[r2SCAN+rVV10] SiOCH model surface of methylated a-SiO2 (2.8 Si-CH3/nm², 1.4 OH/nm²), reaction O-H* + SiHCl3 → O-SiCl3* + H2, 1.45 nm² cell (remark: one patch of a glass that a learned potential made; the slab may have a lower form): net Bader charge of the reacting O atom at the TS = -1.56 e, net Bader charge of the reacting Si atom at the TS = 3.05 e